First-principles data

Within HSE06, CaRhNiGa2 [#119] is found to have a volume of 17.5 Å3/atom.

Within r2SCAN, HfV2O4 [I41/amd] is found to have a volume of 10.3 Å3/atom.

NaAlSe2 [#15] (-0.8% biaxial strain in the (001) plane) was studied in HISS, where its calculated Eg (direct) equals 4.074 eV.

NaZnAsO4 [I-4] was studied in r2SCAN (remark: doubtful: two programs disagree under PBEsol), where its hole effective mass (harmonic mean over directions) equals 5.818 mₑ.

Within LDA, Mg2ZnCdSe4 [#8] (+2% biaxial strain in the (010) plane) is found to have a volume of 25.8 Å3/atom.

AuGaSe2 [#122] was studied in PBEsol (remark: without LO-TO splitting), where its top zone-centre optical mode equals 233 cm⁻¹.

CaRh3InGe [P-6m2] was studied in PBEsol (remark: doubtful), where its D(E) averaged from about 0.2 eV below to about 0.2 eV above EF equals 0.680 states/eV per atom.

Within LDA, NiLi7 [#225] (on the lattice of NiAg7) is found to have a D(E) averaged from about 0.2 eV below to about 0.2 eV above EF of 0.435 states/eV per atom and a largest single-site spin moment (m_max) of 0.000 μ_B.

Within r2SCAN, Zr3V3C2N4 [#156] is found to have a heat of formation of -1.23 eV atom⁻¹.

Within PET-MAD-S 1.6 (machine-learned potential), Cs2SnCl4Br2 [I4/mmm] is found to have a minimum optical phonon frequency ω_min at the Γ point (imaginary modes negative) of 37.26 cm⁻¹.

Within LDA, MgPt2In [#139] (-3% biaxial strain in the (001) plane) is found to have a volume of 15.5 Å3/atom.

Within PBEsol, CuSnTe2 [R-3m] is found to have an elastic stiffness constant C13 of 52.54 GPa, an elastic stiffness constant C33 of 98.99 GPa, an elastic stiffness constant C44 of 34.63 GPa, an intraband plasma frequency ωp (isotropic average) of 5.383 eV, an ab-plane unscreened plasma frequency of 5.240 eV and a bare c-axis plasma frequency ωp,c of 5.659 eV.